Compound  Case  Theory  Result
first intermediate in the aqueous cleavage of the Sn-O bond of Sn(OH)3-OZn(OH)(H2O)2 (a cluster model of an oxide of In, Ga, Zn or Sn, such as IGZO or ITO) by oxalic acid  3 further explicit waters, etchant at 1 mol/L, a path on which the metal first binds the new group; at this point: with the bond whole and a new group other than water on the metal  ωB97M-V/SMD//B3LYP-D4  Wiberg bond index of the Sn–O bond to the leaving group 0.50; IAO atomic charge at the Sn centre 1.95 e; intrinsic atomic orbital (IAO) charge of the departing oxygen -0.96 e
intermediate in the aqueous cleavage of the Sn-O bond of Sn(CH3)2(OH)-OSn(OH)2CH3 (a cluster model of a tin-oxo resist) by H3PO4  3 further explicit waters, etchant at 1 mol/L, a path on which the metal first binds the new group; at this point: with the bond whole and a new group other than water on the metal  ωB97M-V/SMD//B3LYP-D4  Wiberg bond index of the Sn–O bond to the leaving group 0.30; IAO atomic charge at the Sn centre 1.74 e; intrinsic atomic orbital (IAO) charge of the departing oxygen -0.86 e
TS1 for Sn-O bond breaking between Sn(OH)F₂ and OSn(OH)₃ in a SnO₂ cluster model, by aqueous H₂O₂ with its O-O bond kept  3 further explicit waters, etchant at 1 mol/L, a path on which the metal first binds the new group; at this point: Sn-O forms  ωB97M-V/SMD//B3LYP-D4  Wiberg bond index of the Sn–O bond to the leaving group 0.45; IAO atomic charge at the Sn centre 2.07 e; intrinsic atomic orbital (IAO) charge of the departing oxygen -0.85 e; Sn-O Wiberg bond order (forming bond) 0.04
first transition state in the aqueous cleavage of the Sn-O bond of Sn(OH)3-OSn(OH)2CH3 (a cluster model of a tin-oxo resist) by HF2⁻  3 further explicit waters, etchant at 1 mol/L, a path on which the metal first binds the new group; at this point: Sn-F forms  ωB97M-V/SMD//B3LYP-D4  Wiberg bond index of the Sn–O bond to the leaving group 0.40; IAO atomic charge at the Sn centre 1.95 e; intrinsic atomic orbital (IAO) charge of the departing oxygen -0.86 e; Sn-F Wiberg bond order (forming bond) 0.06
the second transition state in the aqueous cleavage of the Sn-O bond of SnF3-OSn(OH)3 (a cluster model of SnO2) by HF2⁻  3 further explicit waters, etchant at 1 mol/L, a path on which the metal first binds the new group; at this point: Sn-F forms, Sn-O breaks and H transfer  ωB97M-V/SMD//B3LYP-D4  Wiberg bond index of the Sn–O bond to the leaving group 0.45; IAO atomic charge at the Sn centre 2.10 e; intrinsic atomic orbital (IAO) charge of the departing oxygen -0.84 e; Sn-F Wiberg bond order (forming bond) 0.17